Simulation summary

Within r2SCAN+rVV10, harmonic, SrPt5 (P6/mmm) is found to have a lowest r2SCAN phonon frequency at zone-boundary points q = G/2 (negative if imaginary) of 30 cm^-1, a highest q = 0 phonon frequency from the analytic part of the r2SCAN dynamical matrix of 215 cm^-1, a min. optical phonon freq. at Γ (DFT-r2SCAN, neg. if imag.) of 66 cm^-1, a r²SCAN mean phonon frequency of 120 cm^-1, a zero-point energy (r2SCAN) of 22.3 meV per atom and a ratio of the upper to the lower edge of the first phononic band gap (r2SCAN with van der Waals correction, 1 if gapless) of 1.
LiCuGa2Te4 (I-4) was studied in r2SCAN+rVV10, harmonic, where its lowest r2SCAN phonon frequency at zone-boundary points q = G/2 (negative if imaginary) equals 39 cm^-1, its highest q = 0 phonon frequency from the analytic part of the r2SCAN dynamical matrix equals 363 cm^-1, its min. optical phonon freq. at Γ (DFT-r2SCAN, neg. if imag.) equals 53 cm^-1, its r²SCAN mean phonon frequency equals 154 cm^-1, its zero-point energy (r2SCAN) equals 28.7 meV per atom and its upper-to-lower edge frequency ratio of the lowest phonon band gap (r2SCAN, 1 if no gap) equals 1.06.
Within r2SCAN+rVV10, harmonic, AgIn3As2Se2 (P-4m2) is found to have a lowest r2SCAN phonon frequency at zone-boundary points q = G/2 (negative if imaginary) of 17 cm^-1, a highest q = 0 phonon frequency from the analytic part of the r2SCAN dynamical matrix of 228 cm^-1, a min. optical phonon freq. at Γ (DFT-r2SCAN, neg. if imag.) of 26 cm^-1, a r²SCAN mean phonon frequency of 134 cm^-1, a zero-point energy (r2SCAN) of 25.0 meV per atom and a ratio of the upper to the lower edge of the first phononic band gap (r2SCAN with van der Waals correction, 1 if gapless) of 1.
Ga4Sb3As (P-43m) was studied in r2SCAN+rVV10, harmonic, where its lowest r2SCAN phonon frequency at zone-boundary points q = G/2 (negative if imaginary) equals 45 cm^-1, its highest q = 0 phonon frequency from the analytic part of the r2SCAN dynamical matrix equals 236 cm^-1, its min. optical phonon freq. at Γ (DFT-r2SCAN, neg. if imag.) equals 60 cm^-1, its r²SCAN mean phonon frequency equals 155 cm^-1, its zero-point energy (r2SCAN) equals 28.8 meV per atom and its upper-to-lower edge frequency ratio of the lowest phonon band gap (r2SCAN, 1 if no gap) equals 1.05.
Within r2SCAN+rVV10, harmonic, SrPtIn (Pnma) is found to have a lowest r2SCAN phonon frequency at zone-boundary points q = G/2 (negative if imaginary) of 34 cm^-1, a highest q = 0 phonon frequency from the analytic part of the r2SCAN dynamical matrix of 158 cm^-1, a min. optical phonon freq. at Γ (DFT-r2SCAN, neg. if imag.) of 52 cm^-1, a r²SCAN mean phonon frequency of 103 cm^-1, a zero-point energy (r2SCAN) of 19.1 meV per atom and a ratio of the upper to the lower edge of the first phononic band gap (r2SCAN with van der Waals correction, 1 if gapless) of 1.
AgCu2SbTe4 (I-42m) was studied in r2SCAN+rVV10, harmonic, where its lowest r2SCAN phonon frequency at zone-boundary points q = G/2 (negative if imaginary) equals 23 cm^-1, its highest q = 0 phonon frequency from the analytic part of the r2SCAN dynamical matrix equals 177 cm^-1, its min. optical phonon freq. at Γ (DFT-r2SCAN, neg. if imag.) equals 36 cm^-1, its r²SCAN mean phonon frequency equals 112 cm^-1, its zero-point energy (r2SCAN) equals 20.8 meV per atom and its upper-to-lower edge frequency ratio of the lowest phonon band gap (r2SCAN, 1 if no gap) equals 1.04.
Within r2SCAN+rVV10, harmonic, CdGaSbTe (R3m) is found to have a lowest r2SCAN phonon frequency at zone-boundary points q = G/2 (negative if imaginary) of 26 cm^-1, a highest q = 0 phonon frequency from the analytic part of the r2SCAN dynamical matrix of 211 cm^-1, a min. optical phonon freq. at Γ (DFT-r2SCAN, neg. if imag.) of 34 cm^-1, a r²SCAN mean phonon frequency of 123 cm^-1, a zero-point energy (r2SCAN) of 22.8 meV per atom and an upper-to-lower edge frequency ratio of the lowest phonon band gap (r2SCAN, 1 if no gap) of 1.04.
Within r2SCAN+rVV10, harmonic, Pa3Au4Zn2 (C2/m) is found to have a lowest r2SCAN phonon frequency at zone-boundary points q = G/2 (negative if imaginary) of 31 cm^-1, a highest q = 0 phonon frequency from the analytic part of the r2SCAN dynamical matrix of 199 cm^-1, a min. optical phonon freq. at Γ (DFT-r2SCAN, neg. if imag.) of 42 cm^-1, a r²SCAN mean phonon frequency of 107 cm^-1, a zero-point energy (r2SCAN) of 19.8 meV per atom and an upper-to-lower edge frequency ratio of the lowest phonon band gap (r2SCAN, 1 if no gap) of 1.24.
BaMgTe2 (Pnma) was studied in r2SCAN+rVV10, harmonic, where its lowest r2SCAN phonon frequency at zone-boundary points q = G/2 (negative if imaginary) equals 20 cm^-1, its highest q = 0 phonon frequency from the analytic part of the r2SCAN dynamical matrix equals 282 cm^-1, its min. optical phonon freq. at Γ (DFT-r2SCAN, neg. if imag.) equals 33 cm^-1, its r²SCAN mean phonon frequency equals 109 cm^-1, its zero-point energy (r2SCAN) equals 20.3 meV per atom and its upper-to-lower edge frequency ratio of the lowest phonon band gap (r2SCAN, 1 if no gap) equals 1.23.